First-principles data

When (101̄0) cleavage of hexagonal carborundum (space group P6₃mc) (wurtzite structure, cut between atomic planes 1.77 Å apart, with Si and C outermost on both sides) is calculated with r²SCAN, the unrelaxed E_sep (opening δ = 0.15 Å) is 0.275 J m-2, the unrelaxed E_sep (opening δ = 0.3 Å) is 0.903 J m-2, the unrelaxed E_sep (opening δ = 0.45 Å) is 1.683 J m-2, the unrelaxed E_sep (opening δ = 0.52 Å) is 2.064 J m-2, the unrelaxed E_sep (opening δ = 0.6 Å) is 2.500 J m-2 and the unrelaxed E_sep (opening δ = 0.8 Å) is 3.539 J m-2. We ran r²SCAN on (0001) cleavage with Ta replacing Ru atoms at the fracture plane in hexagonal elemental ruthenium (space group P6₃/mmc) (15.79 Ta per nm² or 1 per primitive cell of the plane, neutral cell, cut between atomic planes 2.13 Å apart) (remark: may be of another magnetic state) and found that its unrelaxed E_sep (opening δ = 2.2 Å) is 5.257 J m-2 and its ideal work of separation (rigid, fully separated) is 5.829 J m-2. When cleavage on the (100) plane of TiSi2 (space group Cmcm) (C49 structure, axes a < c < b, a cut that shares one atomic plane's atoms between the two sides, with 1 Ti and 1 Si per cell outermost on one side and 1 Ti and 3 Si per cell on the other) is calculated with r²SCAN (remark: r2SCAN probably overstates the clean faces' magnetism; this cut was chosen for its relaxed work, and a flat one may break fewer bonds), the unrelaxed E_sep (opening δ = 0.15 Å) is 0.133 J m-2, the unrelaxed E_sep (opening δ = 0.3 Å) is 0.443 J m-2, the unrelaxed E_sep (opening δ = 0.45 Å) is 0.856 J m-2, the unrelaxed E_sep (opening δ = 0.6 Å) is 1.310 J m-2, the unrelaxed E_sep (opening δ = 0.8 Å) is 1.902 J m-2 and the unrelaxed E_sep (opening δ = 1.05 Å) is 2.532 J m-2. When (111) cleavage of cubic magnesium aluminium oxide (space group Fd3̄m) (spinel structure, cut between atomic planes 0.58 Å apart, with Mg outermost on one side and Al on the other) is calculated with r²SCAN, the unrelaxed E_sep (opening δ = 0.15 Å) is 0.219 J m-2, the unrelaxed E_sep (opening δ = 0.3 Å) is 0.738 J m-2, the unrelaxed E_sep (opening δ = 0.45 Å) is 1.408 J m-2, the unrelaxed E_sep (opening δ = 0.6 Å) is 2.137 J m-2, the unrelaxed E_sep (opening δ = 0.8 Å) is 3.111 J m-2 and the unrelaxed E_sep (opening δ = 1.05 Å) is 4.232 J m-2. When (0001) cleavage with He occupying interstitial sites on the fracture plane in hexagonal cobalt metal (space group P6₃/mmc) (4.78 He per nm² or 1 per 4 primitive cells of the plane, neutral cell, cut between atomic planes 1.98 Å apart) is calculated with PBEsol, the unrelaxed E_sep (opening δ = 2.2 Å) is 3.270 J m-2 and the ideal work of separation (rigid, fully separated) is 3.546 J m-2. We ran r²SCAN on cleavage on the (111) plane of Ga2O3 (space group C2/m) (β-gallia-type structure, axes b < c < a, β = 104°, cut between atomic planes 1.16 Å apart, with O outermost on both sides) and found that its unrelaxed E_sep (opening δ = 0.15 Å) is 0.192 J m-2, its unrelaxed E_sep (opening δ = 0.3 Å) is 0.614 J m-2, its unrelaxed E_sep (opening δ = 0.45 Å) is 1.109 J m-2, its unrelaxed E_sep (opening δ = 0.6 Å) is 1.599 J m-2, its unrelaxed E_sep (opening δ = 0.8 Å) is 2.180 J m-2 and its unrelaxed E_sep (opening δ = 1.05 Å) is 2.756 J m-2. When (001) cleavage of tetragonal zirconium(IV) oxide (space group P4₂/nmc) (tetragonal structure, cut between atomic planes 0.56 Å apart, with O outermost on both sides) is calculated with r²SCAN, the unrelaxed E_sep (opening δ = 1.4 Å) is 2.447 J m-2, the unrelaxed E_sep (opening δ = 1.9 Å) is 2.787 J m-2, the unrelaxed E_sep (opening δ = 2.6 Å) is 2.998 J m-2, the unrelaxed E_sep (opening δ = 3.6 Å) is 3.090 J m-2 and the ideal work of separation (rigid, fully separated) is 3.107 J m-2. We ran r²SCAN on (100) cleavage with Si replacing N atoms at the fracture plane in cubic titanium(III) nitride (space group Fm3̄m) (2.79 Si per nm² or 1 per 4 primitive cells of the plane, neutral cell, cut between atomic planes 2.12 Å apart, with Ti and N outermost on both sides) and found that its unrelaxed E_sep (opening δ = 0.25 Å) is 0.391 J m-2, its unrelaxed E_sep (opening δ = 0.38 Å) is 0.726 J m-2, its unrelaxed E_sep (opening δ = 0.45 Å) is 0.910 J m-2, its unrelaxed E_sep (opening δ = 0.65 Å) is 1.397 J m-2, its unrelaxed E_sep (opening δ = 0.9 Å) is 1.867 J m-2 and its unrelaxed E_sep (opening δ = 1.4 Å) is 2.404 J m-2. When (112̄0) cleavage of hexagonal tantalum(III) nitride (space group P6̄2m) (ε-phase structure, cut between atomic planes 1.58 Å apart, with N outermost on one side and Ta on the other) is calculated with r²SCAN (remark: r2SCAN probably overstates the clean faces' magnetism), the unrelaxed E_sep (opening δ = 1.05 Å) is 4.638 J m-2, the unrelaxed E_sep (opening δ = 1.4 Å) is 5.566 J m-2, the unrelaxed E_sep (opening δ = 1.9 Å) is 6.087 J m-2, the unrelaxed E_sep (opening δ = 2.6 Å) is 6.329 J m-2, the unrelaxed E_sep (opening δ = 3.6 Å) is 6.436 J m-2 and the ideal work of separation (rigid, fully separated) is 6.510 J m-2.